Fm-3m Rb2TeCl6(111) on I41/amd YPO4(100) by r2SCAN+rVV10 -> work of separation 0.63 J/m², shortest distance across 2.75 Å, interface dipole -1.57 eV